Computed values

Crystal; Symmetry; Case; Method; Remark; Result
La4HfTi3O14; R-3m; -; r²SCAN; -; volume per atom 13.2 A^3/atom
MoW₅; Cmmm; (010) surface, 20.2 Å film; DFT-LDA; -; electronic density of states near the Fermi level (within about 0.2 eV) 0.594 states/eV per atom
AlGaInP₃; Cm; (010) surface, 4.0 Å film; HSE06@PBE; -; ionisation energy 6.16 eV
HfSe₃TeZr; P3m1; Vac_Hf⁰, 24-atom cell, from the pure elements; SevenNet-0 (machine-learned potential); doubtful: it includes the strain energy of another functional's geometry; formation enthalpy 3.48 eV
AlAs₅In₄; Cm; Vac_As⁰ (site 1 of 5), 30-atom cell, from the pure elements; PBEsol+D3(BJ); doubtful: it includes the strain energy of another functional's geometry; formation enthalpy 2.90 eV
B3 magnesium selenide; -; (110) surface, 8.4 Å film; rSCAN; -; ionisation energy 6.57 eV
Ge₅Si; Cm; Si_Ge⁰ (site 3 of 5), under +1.5% of biaxial strain in the (11-20) plane ({110} on the underlying cubic axes), 24-atom cell; GGA-PBE; -; "average outward displacement of the defect's nearest neighbors -0.038 Å; maximum host-atom displacement 0.046 Å"
theta-Al₂Cu; I4/mcm; -; optB88-vdW; -; electronic density of states near the Fermi level (within about 0.2 eV) 0.355 states/eV per atom